Crystal, Symmetry, Case, Functional, Remark, Result
"defect of charge +2 consisting of holes self-trapped as a peroxide in an amorphous oxide of indium, gallium and zinc in the atomic ratio 1:1:4", -, "on atoms within a few Å of an O site at the top of the valence band, originally bonded to Zn at 1.93 Å, Zn at 1.98 Å, Zn at 2.00 Å, Zn at 2.04 Å, Fermi level at the conduction band minimum, against the perfect film", HISS, "a learned potential made the glass; not checked against measurements, and a related check on crystals missed; one site in one model", formation energy (charge +2) 4.52 eV
Cr substitutional at the Zr site of freestanding single-layer 1T-ZrSe₂, -, -, r²SCAN+rVV10, "depends on the cell's size; a lower bound, as the guest's own compounds aren't counted; not checked against measurements", "formation energy when neutral (Zr-rich, with Cr from bcc Cr) 3.12 eV; formation energy when neutral (Se-rich, with Cr from bcc Cr) -1.37 eV"
O vacancy with 2 La substituting for 2 neighboring Hf near the a-HfO₂/a-InGaZn₄O₇ interface, -, "0.2 Å deep in a-HfO₂, measured from interface 1", HISS, one site in one model; the defect moves or rebonds away from this site; a lower structure may be missing; a hybrid's energy for a metal is a doubtful reference; not checked against measurements, passivation reaction energy (negative if exothermic) exchanging atoms with double hcp La and hcp Hf (Fermi level at mid-gap of amorphous InGaZn4O7) 5.29 eV
Al(N(CH3)2)Br2 adsorbed on Al/Sc-terminated Al3Sc(111), -, -, rev-vdW-DF2, this method missed its lab check, "adsorption energy (negative if bound) -2.08 eV; formation energy (against Al(s), HBr(g), CH4(g), NH3(g) and H2(g)) -2.60 eV"
freestanding (111)-oriented nonpolar Pbcn HfO₂ thin film with a thickness of 8 cation layers, -, "orientation given in the axes of a 4.9 × 5.7 × 5.2 Å cell, both faces clean", r²SCAN+rVV10, not checked against measurements; the k-mesh can miss a band edge, "electron affinity (from the bulk band edge, mean of both faces) 2.50 eV"
"acetylacetone (enol) adsorbed on fluorinated bixbyite In2O3(111), with 3.4 bridging F per nm²", -, molecularly adsorbed at 0.56 per nm², r²SCAN+rVV10, "not checked against measurements; at best metastable, as a reacted form is lower in r2SCAN+rVV10; a bond of the surface opens", adsorption energy (negative if bound) -1.76 eV
gaseous PH2(OMe), -, name: methoxyphosphine, PBE0-D3(BJ)//ωB97X-D3(BJ), not checked against measurements, vertical ionization energy 9.89 eV; adiabatic ionization energy 8.75 eV
amorphous In-Ga-Zn oxide (In:Ga:Zn = 2:1:3), -, "12 Ga atoms, defect-free, quenched sample 1", r²SCAN, such values missed their lab check; a learned potential made the glass, mean size of the quadrupole coupling C_Q of ⁷¹Ga (over all) 15.0 MHz; mean size of the quadrupole coupling C_Q of ⁷¹Ga (over the 6 bonded to 4 O) 13.2 MHz; mean size of the quadrupole coupling C_Q of ⁷¹Ga (over the 6 bonded to 5 O) 16.8 MHz
amorphous In-Ga-Zn-O (In:Ga:Zn = 2:1:1), -, "O atom (bonded to 2 In, 1 Ga and 1 Zn at 1.91 to 2.16 Å), quenched structure 4, no defects", r²SCAN, such values missed their lab check; a learned potential made the glass, quadrupole coupling C_Q of ¹⁷O 0.44 MHz; field-gradient asymmetry η 0.62
cubic Mo, Im-3m, "step edge parallel to [1-10] between (110) terraces, Mo atom coordinated by 11 atoms within 3.25 Å, non-reconstructed (5 5 -2) vicinal with single-height steps separating terraces of width 7.8 Å", GGA-PBEsol, -, outward displacement from the bulk site (normal to the vicinal surface) -0.01 Å; mean change in its bond lengths from the bulk -0.9 %; centre of its occupied d states (relative to the Fermi level) -2.53 eV
α-cristobalite SiO2(101) with 4.9 single silanols per nm², -, "C atom (bonded to H, 2 C and Mg; one of 8 alike) of intact adsorbed Mg(EtCp)2, coverage 0.61 per nm²", PBEsol ΔSCF on r²SCAN+rVV10 geometries, not checked against measurements, "core-level C 1s binding-energy shift (relative to C bonded to H, 2 C and Mg in gaseous Mg(EtCp)2, 1.42, 1.42 and 2.32 Å from its heavy neighbours) -0.96 eV"
scission of surface-bound RuO₃(OH) into surface-bound RuO₃ and OH on Ru(10-15), -, -, harmonic transition-state theory on RPBE//rev-vdW-DF2, -, "log10 of the forward rate constant in s⁻¹ (200 °C) 11.0; log10 of the forward rate constant in s⁻¹ (300 °C) 11.4; log10 of the forward rate constant in s⁻¹ (400 °C) 11.7; log10 of the backward rate constant in s⁻¹ (300 °C, per site at unit coverages) 3.4"
alpha-Al₂O₃, R-3c, La incorporated on the Al sublattice (LaAl), DD-RSH-CAM, -, "distance from the La atom to its nearest neighbour, O (charge +4) 2.17 Å; displacement of the La atom from the lattice site (charge +4) 0.66 Å; distance from the La atom to its nearest neighbour, O (charge +2) 2.15 Å; displacement of the La atom from the lattice site (charge +2) 0.54 Å; distance from the La atom to its nearest neighbour, O (charge +1) 2.14 Å; displacement of the La atom from the lattice site (charge +1) 0.54 Å"
cubic Ir, Fm-3m, "randomly located oxygen interstitial defects (O_i), 5.8 defects per 100 lattice sites, static lattice, directionally averaged", r²SCAN + Kubo-Greenwood on PBEsol geometries, not checked against measurements, residual resistivity 28.3 μΩ cm; residual resistivity per defect concentration 4.9 μΩ cm per % of sites
breaking of the Ge–Si bond in the SiGe model compound GeH₂(SiH₃)-SiH₃ by HF combined with HCl under aqueous conditions, -, "explicit solvation by 3 extra waters, 1 molar etchant in preassociated form, direct channel, not via an adduct", ωB97M-V/C-PCM//B3LYP-D4, this method missed its lab check; ωB97M-V's barriers for Ge and SiGe are far above those from measured etch rates, "Gibbs energy barrier at 25 °C (largest rise from the reactants or any minimum reached first) 172.2 kJ/mol; log10 of the Eyring rate per bond in s⁻¹ (25 °C, 1 mol/L of preassociated etchant) -17.4"
the aqueous cleavage of the Ge-O bond of Ge(OH)F2-OGe(OH)3 (a cluster model of GeO2) by acid hydrolysis with H3O⁺, -, "3 further explicit waters, etchant at 1 mol/L, associative path", ωB97M-V/SMD//B3LYP-D4, "this method missed its lab check; probably too high, as the hydronium must stay beside the bond", "Gibbs energy of the reactant complex relative to the separated reactants (25 °C) 31.4 kJ/mol; Gibbs energy of the first transition state relative to the separated reactants (Ge-O forms, 25 °C) 45.1 kJ/mol; Gibbs energy of the first intermediate relative to the separated reactants (adduct, 25 °C) 22.6 kJ/mol; Gibbs energy of the second transition state relative to the separated reactants (Ge-O forms, 25 °C) 52.4 kJ/mol; Gibbs energy of the second intermediate relative to the separated reactants (adduct, 25 °C) 14.4 kJ/mol; Gibbs energy of the third intermediate relative to the separated reactants (adduct, 25 °C) 18.0 kJ/mol"
non-crystalline Si₃N₄ with 4.3 surface NH₂ and 4.3 surface NH per square nanometer, -, "reaction N-H* + Hf(OtBu)4 → N-Hf(OtBu)3* + tBuOH (Hf(OtBu)4 = tetrakis(tert-butoxo)hafnium) at a full inhibitor layer of acetylacetone (enol) (bound by Hacac + NH2* → C5H7O2* + NH3; 3.4 per nm²), 1.16 nm² supercell, gas pressure 10 Pa", transition-state theory on r²SCAN+rVV10, "not checked against measurements; crowded by its periodic images; from a constrained structure, not a true saddle; its edge-sharing tetrahedra may be unusually reactive; one patch of a glass that a learned potential made; other bonds change too; the slab has a lower form; with estimated vibrations", log10 of the prefactor of the reaction from the adsorbed state in s⁻¹ (250 °C) 10.0; log10 of the rate constant of the reaction from the adsorbed state in s⁻¹ (250 °C) -65.5
zinc blende InAs, -, "Ge incorporated on the As sublattice (GeAs), 1E20 defects/cc, defect charge -1, free-carrier scattering off", PBEsol (partly with r²SCAN force constants) + T-matrix and Boltzmann transport, the same calculation in r2SCAN missed its lab check on dopants that give free carriers; the defect's scattering is probably a little low; the change in the bonds probably reaches beyond the atoms calculated; the host's gap nearly or wholly closes in this functional, mean phonon-defect scattering rate (0.5 THz) 0.016 ns⁻¹; mean phonon-defect scattering rate (1 THz) 0.91 ns⁻¹; mean phonon-defect scattering rate (1.5 THz) 25 ns⁻¹; mean phonon-defect scattering rate (2 THz) 17 ns⁻¹
CH₃C(CH)O* → CH₃CCH* + O* on N/Ti-terminated TiN(100), -, -, harmonic transition-state theory on r²SCAN+rVV10//rev-vdW-DF2, the same calculation in rev-vdW-DF2 missed its lab check on barriers, "log10 of the forward rate constant in s⁻¹ (200 °C) -3.3; log10 of the forward rate constant in s⁻¹ (300 °C) -0.2; log10 of the forward rate constant in s⁻¹ (400 °C) 2.0; log10 of the backward rate constant in s⁻¹ (300 °C, per site at unit coverages) 8.8"
an isolated pair of neutral P and Au atoms, -, "lowest electronic state found, relative to the separate atoms", scalar-relativistic MP2, not checked against measurements, interaction energy (1.8 Å apart) -0.310 eV; interaction energy (2 Å apart) -2.067 eV
La_Hf–V_O complex at the 180° (100) domain wall in orthorhombic Pca2_1 Hf₀.₅Zr₀.₅O₂, -, "tetragonal pattern preserved, polar layers aligned, layered cation ordering along c, charge state +1, defect at (0, 0, 0) and (0.25, -0.25, 0.25) in the nonpolar parent cell, 3-fold coordinated O site, one defect per 51 Å² of wall area", r²SCAN on r²SCAN+rVV10 geometries, "not checked against measurements; the defect changes its form as the wall passes; the defect's form is only metastable; uncorrected for its images' field, which can attract the wall", size of its energy difference between the two domains 0.453 eV
gas-phase reaction SeCl(hmds) → SeCl + hmds, -, hmds: bis(trimethylsilyl)amido, PBE0-D3(BJ), not checked against measurements, bond dissociation enthalpy at 298 K 275.3 kJ/mol; reaction entropy at 298 K and 1 bar 190 J/(mol K)
N-for-O substitution in amorphous In-Ga oxide with 1 In to every 5 Ga, -, "O site, d(Ga–O) = 1.87, 1.94 Å and d(In–O) = 2.16 Å in the defect-free cell", HSE, "a learned potential made the glass; not checked against measurements, and a related check on crystals missed; one site in one model; includes a lasting rearrangement of the glass", transition level above valence band (+1/-1) 1.70 eV
N on O's site in amorphous In-Ga-Zn oxide (In:Ga:Zn = 1:2:1), -, "at an O site originally bonded to Ga at 1.88 Å, Ga at 1.93 Å, Ga at 1.98 Å", HSE, "a learned potential made the glass; not checked against measurements, and a related check on crystals missed; one site in one model; includes a lasting rearrangement of the glass", "reaction energy of filling the O vacancy (negative if favourable) (from ½N2, charge 0 when empty and -1 when filled, Fermi level at the conduction band minimum) -0.49 eV; reaction energy of filling the O vacancy (negative if favourable) (from ½N2, charge +2 when empty and -1 when filled, Fermi level at the conduction band minimum) 0.02 eV"
low-density a-InGaZnO₄ (ρ = 5.53 g/cm³), -, "O atom (bonded to 2 Ga and 1 Zn; 3.36 Å from the defect) at interstitial H (charge -1; as H on metal; nearest metals Ga at 1.7 Å, Ga at 2.0 Å, Zn at 2.9 Å, Ga at 2.9 Å and Ga at 3.4 Å)", LAK on r²SCAN geometries, such values missed their lab check; a learned potential made the glass; usually not the lowest form at this charge; includes a lasting rearrangement of the glass, quadrupole coupling C_Q of ¹⁷O 4.11 MHz
one Ir atom on free-standing monolayer 1H-WSe2 with two neighbouring Se vacancies in the upper face, -, -, rev-vdW-DF2 on r²SCAN+rVV10 geometries, the same calculation in r2SCAN+rVV10 missed its lab check, "binding energy (at its deepest site, against the free atom, positive if bound) 6.36 eV; energy relative to the free atom (at the transition state for passing through) -2.88 eV; energy relative to an adatom on the pristine sheet (at its deepest site) -3.53 eV; energy relative to an adatom on the pristine sheet (at the transition state for passing through) -0.05 eV"
H segregant at the coincidence interface between Cu(111) and β-Si₃N₄(0001), -, "A = 0.50 nm² per solute, coincidence lattice of 9:1 surface meshes, azimuthal rotation 0°, Si₃N₄ strained by -0.3% and -0.3%", GGA-PBEsol, "the same calculation in r2SCAN missed its lab check; an idealized interface, with no sites tried inside the Si3N4; the fracture surfaces are metastable; the conductor would break within itself first", Rice-Wang change in the work of separation per solute atom (negative if embrittling) (solute on the Cu fracture surface) -0.71 eV
"monoclinic (P21/c) Hf0.5Zr0.5O2 with Gd on 12.5% of the cation sites, Ce on 6.25% of the cation sites and compensating vacancies on 3.12% of the O sites", -, "stress-free, one quasi-random Hf13Zr13Gd4Ce2O62 cell", r²SCAN, -, mean static permittivity (at fixed strain) 19.9; lowest principal static permittivity (at fixed strain) 17.6; middle principal static permittivity (at fixed strain) 20.3; highest principal static permittivity (at fixed strain) 21.7
amorphous In-Ga-Zn-O (In:Ga:Zn = 2:2:1), -, "Zn atom (bonded to 4 O at 1.91 to 2.09 Å), quenched structure 3, no defects", r²SCAN with semicore states, such values missed their lab check; a learned potential made the glass, quadrupole coupling C_Q of ⁶⁷Zn 29.5 MHz
O vacancy near the amorphous ZrO₂/amorphous Al₂O₃ interface, -, "0.1 Å into the amorphous Al2O3 from interface 1, total charge 0, reaction: the O vacancy + H2 → 2 H on its cations", r²SCAN+rVV10, "one path at one site in one model; the start was held apart, and is no minimum; the H2 is bound to the site; a doubtful saddle; no saddle lies above both ends; not checked against measurements", forward barrier 0.00 eV
CsCl-structured RuAl(110) on both sides of 7.9 O atoms per square nanometre, -, "lower layer first, close-packed rows parallel", r²SCAN + Landauer transport, this method missed its lab check on sharp joins of pure metals; an idealized interface, specific resistance of one spin channel alone (spin up) 4.07 fΩ m²; specific resistance of one spin channel alone (spin down) 4.18 fΩ m²
gas-phase fragmentation of the CrF⁻ anion to Cr⁻ and atomic F, -, -, ωB97M-V//ωB97X-D3(BJ), not checked against measurements, dissociation energy at 0 K 5.32 eV